DFT results

Q: What does r2SCAN+rVV10//rev-vdW-DF2 give for AlH(CH3)2 adsorbed on Al/Ni-terminated NiAl(110) precovered with 3.2 PF3 per nm² (0.94 nm² cell) (remark: the same calculation in rev-vdW-DF2 missed its lab check on clean surfaces)?
A: The adsorption energy E_ads (negative = bound) is -1.94 eV and the coverage-induced change in adsorption energy from the clean surface (positive if weaker) is 0.14 eV.

Task: estimate the RPBE//rev-vdW-DF2 result for Mo(CO)6 adsorbed on Mo/Si-terminated tetragonal MoSi2(110) (remark: the same calculation in rev-vdW-DF2 missed its lab check).
Answer: adsorption energy E_ads (negative = bound) 0.68 eV and E_f (vs. Mo(s), CH4(g), H2O(g), H2(g)) 12.44 eV

Task: estimate the rev-vdW-DF2 result for MoH2Cp2 adsorbed on Mo(110) (remark: this method missed its lab check; an adsorbate's ring lies on the surface, and has nearly left its metal; some starts fell apart, so it may be short-lived).
Answer: adsorption energy E_ads (negative = bound) -4.62 eV and E_form (ref. Mo(s), CH4(g), H2(g)) 7.17 eV

Q: What does rev-vdW-DF2 give for AlH3(N(CH3)3) adsorbed on Al/Sc-terminated Al3Sc(111) precovered with 7.7 Br per nm² (in-plane cell area 1.16 nm²) (remark: this method missed its lab check on clean surfaces; an adsorbed state may be short-lived; only a state on top of the layer, and a chemisorbed one may have been missed; it may split as it lands)?
A: The adsorption energy E_ads (negative = bound) is -0.39 eV.